First-principles data

dissociative electron attachment to gas-phase IrH$_{2}$Cl$_{2}$ yielding Cl⁻ and IrH$_{2}$Cl
functional: ωB97M-V//ωB97X-D3(BJ)
remark: not checked against measurements
thermochemical reaction threshold ΔE(0 K): -0.21 eV

gas-phase dissociative ionization e⁻ + ZrH(NHMe)3 → ZrH(NHMe)2⁺ + NHMe + 2 e⁻
functional: PBE0-D3(BJ)//ωB97X-D3(BJ)
remark: not checked against measurements
thermochemical reaction threshold ΔE(0 K): 9.81 eV